DFT results

Task: estimate the DFT-r2SCAN result for hexagonal CsBaSb [No. 189].
Answer: calculated density 4.54 g/cm³, E_compound − E_competing phases 92 meV per atom and cohesive energy 2.67 eV/atom

Task: estimate the DFT-r2SCAN result for tetragonal SrCu9Au4 [No. 140].
Answer: calculated density 10.92 g/cm³, E_compound − E_competing phases 93 meV per atom, cohesive energy 3.71 eV/atom and total DOS at the Fermi energy 0.31 per eV per atom

Task: estimate the DFT-r2SCAN result for RbMn4O8 [C2/m].
Answer: calculated density 5.10 g/cm³, E_compound − E_competing phases 9 meV per atom, cohesive energy 4.87 eV/atom and total DOS at the Fermi energy 0.24 per eV per atom

Task: estimate the DFT-r2SCAN result for cubic Sc3HfIr8Al4 [No. 221].
Answer: calculated density 13.47 g/cm³, E_compound − E_competing phases 17 meV per atom, cohesive energy 6.68 eV/atom and total DOS at the Fermi energy 0.41 per eV per atom

Q: What does rev-vdW-DF2 give for tetragonal RbInTe2 [No. 140]?
A: The calculated density is 5.24 g/cm³ and the E_compound − E_competing phases is -75 meV per atom.

Q: What does vdW-DF-cx give for orthorhombic Cu2PaTe3 [No. 63]?
A: The calculated density is 8.32 g/cm³, the E_compound − E_competing phases is 111 meV per atom and the total DOS at the Fermi energy is 0.57 per eV per atom.

Task: estimate the r²SCAN+U result for monoclinic SrBiFeTiO6 [No. 7].
Answer: calculated density 6.70 g/cm³

Task: estimate the DFT-r2SCAN result for monoclinic Sb4Si3O12 [No. 5].
Answer: calculated density 3.87 g/cm³, E_compound − E_competing phases 63 meV per atom and cohesive energy 5.15 eV/atom